Computed values

Task: estimate the EAM (force field) result for Ta3Pd in Cmmm (remark: doubtful: it relaxed to a cell whose proportions differ from the given one's by over 8%).
Answer: cell volume per atom 17.6 A^3/atom

Task: estimate the PET-OMat-S (machine-learned potential) result for Ta2Hf2CN3 in P-3m1.
Answer: K_0 281 GPa

Task: estimate the HSE06 hybrid DFT result for Cd4HfSn3O12 in P-1 (remark: doubtful: it includes the strain energy of another functional's geometry).
Answer: formation energy referenced to the Pnma phases of CdSnO3 and CdHfO3 -3.442 meV per atom

Task: estimate the optPBE-vdW result for P substituting for Se (site 1 of 4) in VSnS2Se2 in Pm (25% P).
Answer: electronic density of states near the Fermi level (within about 0.4 eV) 0.511 states/eV per atom, degree of spin polarisation around E_F 63.37 %, cell spin magnetic moment 2.635 Bohr magnetons and largest atomic spin magnetic moment 1.610 Bohr magnetons